Simulation summary

r²SCAN+rVV10 run on triclinic C12H9BrN2O [No. 2] finished: shortest H–N bond length = 1.02 angstrom, shortest C–H bond length = 1.08 angstrom, shortest C–O bond length = 1.23 angstrom, shortest C–N bond length = 1.33 angstrom, first-neighbor distance r(C–C) = 1.38 angstrom, shortest C–Br bond length = 1.90 angstrom